CaYPd$_6$ (No. 187)
functional: r²SCAN
PDOS(E$_F$) of calcium 3d orbitals per eV per atom of Ca: 0.18
PDOS(E$_F$) of yttrium 4d orbitals per eV per atom of Y: 0.42
PDOS(E$_F$) of palladium 4d orbitals per eV per atom of Pd: 0.30

CaRh$_2$Zn$_2$ (No. 127)
functional: r²SCAN
PDOS(E$_F$) of calcium 3d orbitals per eV per atom of Ca: 0.26
PDOS(E$_F$) of rhodium 4d orbitals per eV per atom of Rh: 0.39
PDOS(E$_F$) of zinc 3d orbitals per eV per atom of Zn: 0.009

Ni$_2$Pd (No. 139)
functional: r²SCAN
PDOS(E$_F$) of nickel 3d orbitals per eV per atom of Ni: 1.12
PDOS(E$_F$) of palladium 4d orbitals per eV per atom of Pd: 0.45

Tm$_2$Ni$_2$Sn (No. 127)
functional: r²SCAN
PDOS(E$_F$) of thulium 5d orbitals per eV per atom of Tm: 0.57
PDOS(E$_F$) of nickel 3d orbitals per eV per atom of Ni: 0.36
PDOS(E$_F$) of tin 5s orbitals per eV per atom of Sn: 0.026
PDOS(E$_F$) of tin 5p orbitals per eV per atom of Sn: 0.35

ReSi (P213)
functional: r²SCAN
PDOS(E$_F$) of rhenium 5d orbitals per eV per atom of Re: 1.05
PDOS(E$_F$) of silicon 3p orbitals per eV per atom of Si: 0.10

Y$_2$ScPtGa$_3$Ge$_2$ (No. 38)
functional: r²SCAN
PDOS(E$_F$) of yttrium 4d orbitals per eV per atom of Y: 0.63
PDOS(E$_F$) of scandium 3d orbitals per eV per atom of Sc: 0.75
PDOS(E$_F$) of platinum 5d orbitals per eV per atom of Pt: 0.36
PDOS(E$_F$) of gallium 4s orbitals per eV per atom of Ga: 0.10
PDOS(E$_F$) of gallium 4p orbitals per eV per atom of Ga: 0.27
PDOS(E$_F$) of germanium 4s orbitals per eV per atom of Ge: 0.059

CoGaAl2 (Cmcm)
functional: r²SCAN
PDOS(E$_F$) of cobalt 3d orbitals per eV per atom of Co: 0.29
PDOS(E$_F$) of gallium 4s orbitals per eV per atom of Ga: 0.069
PDOS(E$_F$) of gallium 4p orbitals per eV per atom of Ga: 0.085
PDOS(E$_F$) of aluminum 3p orbitals per eV per atom of Al: 0.11

YRuCu (No. 74)
functional: r²SCAN
PDOS(E$_F$) of yttrium 4d orbitals per eV per atom of Y: 0.47
PDOS(E$_F$) of ruthenium 4d orbitals per eV per atom of Ru: 0.77
PDOS(E$_F$) of copper 3d orbitals per eV per atom of Cu: 0.12